First-principles data

crystal & symmetry & case & method & calculated band gap [eV] & expt. \\
\hline
antifluorite Li2S & #225 & at 1.5 GPa & GW (G0W0 from PBE) & 4.97 & - \\
Ti2Pt2GeSi & #115 & shear strain of +2.25% between the [001] and [110] directions & DFT-PBEsol & 0.78 & - \\
YAu2Sn & Fm-3m & - & LAK & 0.00 & - \\
α-CsCl & #221 & at 3 GPa & hybrid DFT (HSE06) & 6.41 & CsCl (CsCl type, Pm-3m) at ambient pressure: band gap 8.3 eV (mostly low-temperature values) \\
CdO & Fm-3m & at 8 GPa & DFT (r2SCAN) & 0.20 & CdO (Fm-3m) at ambient pressure: optical gap 2.3 eV (direct) \\
aluminum nitride (AlN) & - & -2.25% [11-20] uniaxial strain, lateral dimensions fixed & GW (G0W0 from PBEsol) & 6.05 & unstrained AlN (2H, P63mc): band gap 6.2 eV (direct) \\
titanium nitride (TiN) & - & at 4.5 GPa & DFT-PBEsol & 0.00 & TiN (rock-salt (B1), Fm-3m) at ambient pressure: band gap 0 eV (a metal, no gap) \\
rhombohedral Al4C3 & - & under biaxial strain of +1% in the (0001) plane, other dimensions fixed & DFT-PBEsol & 1.25 & unstrained Al4C3 (R-3m): band gap 2.0 eV (approximate value) \\